Calculated properties

compound  space group  system  theory  result  experimental value
LuAuAl  P-62m  -  PBEsol  crystallographic density Dx 11.35 g/cc; D(EF) 0.53 per eV per atom  -
tetragonal B2 Ge1 Mg2 Rh5  P4/mbm  -  PBE  crystallographic density Dx 8.43 g/cc; energy above the lowest-energy combination of other phases -106 meV per atom; crystal binding energy relative to isolated atoms 5.42 eV atom⁻¹; D(EF) 0.22 per eV per atom  -
K3OI  P63/mmc  -  PBE  net magnetic moment μ 0.00 μ_B/atom  -
hexagonal plumbous fluoride (PbF₂)  P6̄2m  gap: HSE06, wavelength: 589, thickness: 500  r²SCAN+rVV10 with independent particles and HSE06's gap  ε∞ (IPA) 3.65  PbF2 (phase not stated): electronic permittivity 3.08